crystal; space group; system; theory; remark; result
HgZn3Se2Te2; Pmm2; +1.5% uniaxial strain along [100], other dimensions held; WC; doubtful: the gap is so narrow that the bands may be inverted; electron effective mass 0.04 m₀
WTiS₂Te₂; P6̄m2, no. 187; -; optB88-vdW; -; ΔEf -0.66 eV per atom